formula, space group, system, method, remark, result
C26H8Br2F14N2O4, P-1, at 2 GPa, LDA, -, calculated bandgap energy 1.72 eV
Si4Ge3Sn, "Pmm2, #25", "biaxial ε_∥ = +1.5%, (010) plane", PBEsol, -, V/N 23.2 Å³ per atom
YScCO, "P63mc, #186", -, SevenNet-l3i5 (machine-learned potential), without LO-TO splitting, top zone-centre optical mode 558 1/cm
Hf4SnC2As, P-6m2, -, PBEsol, -, E_f -0.97 eV per atom
NdCu2BiO2Se2, "P4mm, #99", -, PBEsol+U, -, V/N 16.8 Å³ per atom
intermetallic Ta2CuCo3Ni2, "Cmmm, #65", -, PBEsol, without LO-TO splitting, top zone-centre optical mode 290 1/cm
Zn2HgSSe2, "Cmc21, #36", -, r²SCAN, -, E_f -0.65 eV per atom
Ga5PAs4, "Imm2, #44", -, GFN1-xTB (tight binding), -, V/N 23.7 Å³ per atom
intermetallic Pd2CuIn4, "C2/m, #12", at 1 GPa, PBEsol, -, electronic density of states near the Fermi level (within about 0.2 eV) 0.353 states/eV per atom
Y4Sb3Se, "Pmm2, #25", -, PET-OMat-S (machine-learned potential), -, modulus of rigidity (Hill average) 35.65 GPa; E_Hill 88.81 GPa; Voigt-Reuss-Hill Poisson ratio ν_VRH 0.246; aggregate compressional wave velocity V_P 4.325 km s⁻¹; transverse wave speed c_T in a polycrystalline solid 2.511 km s⁻¹; θ_D from the mean sound velocity 268.9 K
intermetallic Co3Pt, "I4/mmm, #139", uniaxial strain ∥ [001]: -4.5%, PBEsol, -, average strain perpendicular to the loading direction 1.805 %
molybdenum ruthenium cobalt silicide (MoRuCoSi3), "Pmm2, #25", -, PBEsol, -, electronic density of states near the Fermi level (within about 0.2 eV) 0.473 states/eV per atom